According to GLLB-SC, GeSe2Sn in P2_1/m has a theoretical direct band gap of 1.358 eV.
At the PW91 level, a (0001)-oriented surface of dhcp silver (16.5 Å thick) shows a D(E) averaged from about 0.2 eV below to about 0.2 eV above EF of 0.285 states/eV per atom.
At the MACE-MPA-0 (machine-learned potential) level, C substituting for N in HfN in F-43m (1 in 16) shows a substitution energy of 1.38 eV.
At the PW91 level, a (110)-oriented surface of LiMnPd2 in Fm-3m (8.5 Å thick) shows a WF of 4.13 eV.
According to r2SCAN meta-GGA, a sheet of TaWMoS6 has a unit cell dimension a of 3.252 angstrom, a b-axis length of 16.89 angstrom and a z_max − z_min of the atomic positions of 3.106 angstrom.
At the DFT (PBEsol) level, HfMoN2 in P-6m2 shows a volume of 10.6 A^3/atom.
According to PBE+D3(BJ), P substituting for Se (site 2 of 3) in Sb4SSe3I4 in Pm (1 in 6) has a unit cell dimension a of 8.603 angstrom, a b-axis length of 4.053 angstrom, a unit cell dimension c of 10.29 angstrom, an average nearest-neighbor distance at the 3-coordinate dopant site of 2.617 angstrom and a volumetric strain based on volume per atom of -1.151 %.
According to MEAM (force field), a (010)-oriented surface of Cu2Pt in P2_1/m (5.4 Å thick) has a surface energy γ of 1.77 J/m².